Computed values

Q: What does r2SCAN + Kubo-Greenwood on PBEsol geometries give for a random distribution of interstitial carbon in Mo in Im-3m (concentration of 3.0 per 100 host sites, no thermal vibrations, isotropic average) (remark: not checked against measurements)?
A: The ρ<sub>0</sub> is 18.6 μΩ-cm and the residual electrical resistivity normalized by defect concentration is 6.2 μΩ cm per % of sites.

Task: estimate the hybrid DFT (HSE06) result for an O vacancy (charge +1; the missing O was bonded to 2 Ga and 1 Zn; nearest metals Ga at 1.6 Å, Ga at 1.9 Å, Zn at 2.2 Å, Zn at 3.0 Å and Zn at 3.4 Å) in amorphous gallium zinc oxide with an atomic Ga:Zn ratio of 1:5 (remark: not checked against measurements; a learned potential made the glass; the structure isn't a minimum in HSE06).
Answer: energy with respect to the mean of the two adjacent charge states (positive means this state is never stable) 1.54 eV

Task: estimate the transition-state theory on HSE06-D3(BJ)//r2SCAN+rVV10 result for the reaction Mo(CO)6 → MoC6O6(NH2)* (in which the surface's Si-N bond parts, with what it took from the surface in brackets) at a full inhibitor layer of butylamine (bound by BuNH2 → C4H11N*; 1.7 per nm²) on amorphous Si3N4 with 4.3 NH2 and 4.3 NH per nm² (1.16 nm² cell, gas at 10 Pa) (remark: not checked against measurements; its edge-sharing tetrahedra may be unusually reactive; one patch of a glass that a learned potential made; the slab has a lower form; with estimated vibrations).
Answer: log10 of the forward rate constant from the adsorbed state (s⁻¹) at 250 °C 0.7

Task: estimate the r2SCAN+rVV10 result for wurtzite GaN with Lu on 16.7% of the cation sites ((0001) film at -3% biaxial strain, one quasi-random Ga40Lu8N48 cell, single domain) (remark: not checked against measurements).
Answer: piezoelectric tensor element e33 0.60 C/m2, piezoelectric tensor element e31 -0.65 C/m2, piezoelectric tensor element e15 -0.50 C/m2 and effective piezoelectric stress coefficient e<sub>31</sub>,f of a clamped film -0.87 C/m2

Q: What does harmonic transition-state theory on rev-vdW-DF2 give for SiI<sub>2</sub>OCH<sub>3</sub>* → CH<sub>3</sub>O* + SiI<sub>2</sub>* on Si-terminated TaSi<sub>2</sub>(10-12) (remark: this method missed its lab check on barriers)?
A: The log10(k<sub>1</sub>/s⁻¹), forward step, T = 200 °C is 9.9, the log10(k<sub>1</sub>/s⁻¹), forward step, T = 300 °C is 10.4, the log10(k<sub>1</sub>/s⁻¹), forward step, T = 400 °C is 10.7 and the 300 °C reverse rate constant per site at unit coverages, log10(k/s⁻¹) is 10.5.

Q: What does r2SCAN+rVV10 give for the etch step (*Si)(*SiH)2SiH + H2O(g) + H2O(g) → (*Si)(*SiH)2Si(OH) + H2(g) + H2O(g) (H2O replacing H, with a second H2O as the proton's relay) on (110) surface of silicon with every outermost atom terminated by a single hydrogen atom (simulation cell of 1.25 nm²)?
A: The lower bound on the magnitude of the TS imaginary frequency is 932 cm-1.

Q: What does DFT (PBEsol) give for a (111)-stacked superlattice of MgO and BeO, both in the sodium chloride structure (3/1 cation-layer stacking, stress-free, C2/m symmetry, a<sub>pc</sub> ≤ b<sub>pc</sub> ≤ c<sub>pc</sub>) (remark: not checked against measurements; the rock-salt cell is probably only metastable)?
A: The unit cell parameter a is 3.935 Å, the lattice parameter b is 4.306 Å, the lattice constant c is 4.306 Å, the volume per f.u. is 18.22 Å3 and the maximum deviation of the cell angles from 90° is 1.7 degrees.

Task: estimate the DFT (r2SCAN) result for interstitial H in amorphous Ga-Zn oxide (Ga:Zn = 2:1) (charge +1, as a hydroxyl whose O is bonded to Ga at 1.94 Å, Ga at 2.01 Å, with the next O 2.01 Å from H) (remark: a learned potential made the glass; this method's wavenumbers just missed their lab check).
Answer: O-H stretching vibration wavenumber without anharmonic correction 3406 cm-1, oxygen–hydrogen bond length 0.983 Å and Bader charge on H 0.61 e

Task: estimate the r2SCAN+rVV10 result for a substrate-free Hf<sub>0.5</sub>Zr<sub>0.5</sub>O<sub>2</sub> film with a thickness of 8 cation layers, cut parallel to the (010) plane of the polar Pca21 crystal (polar axis c, Hf and Zr in alternate planes, in-plane lattice relaxed, with areas as cut, bare) (remark: not checked against measurements).
Answer: d_1,2 (cation layers numbered from the surface, mean of both surfaces) 2.263 Å, d_2,3 (cation layers numbered from the surface, mean of both surfaces) 2.701 Å, d_3,4 (cation layers numbered from the surface, mean of both surfaces) 2.333 Å and d_4,5 (cation layers numbered from the surface, mean of both surfaces) 2.696 Å

Q: What does hybrid DFT (HSE06) give for an N vacancy near the interface of Si3N4 on Si(001) (0.2 Å into the amorphous Si3N4 from interface 2, at a site bonded to 3 Si) (remark: one site in one model; this method missed its lab check)?
A: The energy of the 0/-1 charge transition level above the valence-band maximum of silicon is 0.71 eV, the energy from the 0/-1 defect level up to the conduction band minimum of silicon is 0.41 eV, the thermodynamic charge-state transition energy (0/-1) measured from the valence band top of amorphous Si<sub>3</sub>N<sub>4</sub> is 2.15 eV and the separation between the amorphous Si<sub>3</sub>N<sub>4</sub> conduction-band edge and the 0/-1 trap level, E<sub>C</sub> − E<sub>t</sub> is 2.29 eV.

Q: What does B2GP-PLYP-D3(BJ)//ωB97X-D3(BJ) give for the gas-phase DEA pathway from GaH(OH) to the fragment anion OH⁻ and its neutral counterpart GaH (remark: not checked against measurements)?
A: The thermochemical threshold at 0 K is 1.23 eV.

Task: estimate the ωB97M-V/SMD//B3LYP-D4 result for the first transition state in the aqueous cleavage of the Si-O bond of Si(OH)2-O in the ring Si(OH)2O(SiH2O)4 (a cluster model of SiO2) by HF with H3O⁺ (3 further explicit waters, etchant at 1 mol/L, its parts already together, associative path; at this point: Si-F forms and H transfer).
Answer: Si-O Wiberg bond order (bond to the leaving group) 0.64, q<sub>IAO</sub>(central Si) 1.92 e, leaving-oxygen IAO charge -1.03 e and WBI of the forming Si–F bond 0.21

Task: estimate the DFT-LDA result for a rutile TiO<sub>2</sub> supercell (16 formula units) containing 1 oxygen vacancy and 2 B substituting for Ti (lowest-energy arrangement identified, zero stress, space group P1, ideal rutile cell setting with a ≤ b) (remark: not checked against measurements; the cell is polar, so this may be a frozen ferroelectric's response; undoped rutile TiO2 comes out much too soft; includes local shifts around the defects).
Answer: ionic polarization calculated from formal charges 27.1 μC/cm2

Task: estimate the RPBE//rev-vdW-DF2 result for Sc(CH3NC(CH3)NCH2)(Me-amd)2 adsorbed on Sc/Si-terminated ScSi(010) (axes c < a < b) (Me-amd: N,N'-dimethylacetamidinate) (remark: the same calculation in rev-vdW-DF2 missed its lab check; the program warned about an electronic state).
Answer: ΔE<sub>f</sub> [Sc(s), CH<sub>4</sub>(g), NH<sub>3</sub>(g), H<sub>2</sub>(g) reference] 12.39 eV

Q: What does optB88-vdW//rev-vdW-DF2 give for the CH<sub>2</sub>C(CH)OH/Ru(10-15) adsorption system (remark: the same calculation in rev-vdW-DF2 missed its lab check)?
A: The E<sub>form</sub> (ref. CH<sub>4</sub>(g), H<sub>2</sub>O(g), H<sub>2</sub>(g)) is 2.31 eV.

Q: What does DFT (r2SCAN) give for a Zn atom (bonded to 5 O; 3.62 Å from the defect) at interstitial H (charge -1; as a hydroxyl; nearest metals In at 2.4 Å, In at 2.6 Å, In at 2.6 Å, Ga at 2.7 Å and In at 3.0 Å) in a-InGaZnO (In:Ga:Zn = 5:1:3) (remark: such values missed their lab check; a learned potential made the glass; the structure isn't a minimum in HSE06; it may ionize in a larger cell; metals trap two of the electrons, and in HSE06 such forms are almost never as stable as charge +1)?
A: The electric quadrupole interaction constant C_Q(⁶⁷Zn) is 19.9 MHz and the quadrupole asymmetry parameter η is 0.26.